DFT results

SCAN run on AlBiFe2O6 [R3], +1.5% uniaxial strain along [0001] finished: magnetic moment per atom = 0.0 Bohr magnetons per atom
GGA-PBEsol run on L10 MnGa [P4/mmm] finished: magnetic moment per atom = 1.2 Bohr magnetons per atom
r²SCAN run on BiO₆Pb₂V [P4/mmm] (remark: not the ground state) finished: magnetic moment per atom = 0.1 Bohr magnetons per atom
GGA-PBE run on Co₆FeMn [P4/mmm] (remark: doubtful) finished: magnetic moment per atom = 1.7 Bohr magnetons per atom
r²SCAN run on GeTiZr₂ [R-3m] (remark: not the ground state) finished: magnetic moment per atom = 0.0 Bohr magnetons per atom
TPSS run on Mn2FePd [P4/mmm] finished: magnetic moment per atom = 2.0 Bohr magnetons per atom
PBE+U+D3(BJ) run on CuSnF6 [R-3], +2% uniaxial strain along [0001] finished: magnetic moment per atom = 0.1 Bohr magnetons per atom
GGA-PBE run on B₂Fe₄La₂Mn₁₃ [C2/m] finished: magnetic moment per atom = 0.3 Bohr magnetons per atom
GGA-PBEsol run on CrRh₃ [Pm-3m] finished: magnetic moment per atom = 0.3 Bohr magnetons per atom
PBE0@PBE run on F₆In₂MoRb [Fm-3m] finished: magnetic moment per atom = 0.3 Bohr magnetons per atom
GGA-PBEsol run on As₄Mn₄NaSc [C2/m], ε_biax = +2% in the (010) plane, all other strains zero finished: magnetic moment per atom = 0.7 Bohr magnetons per atom
GGA-PBE run on Al₅Co₂PtRu₂ [P4mm] finished: magnetic moment per atom = 0.0 Bohr magnetons per atom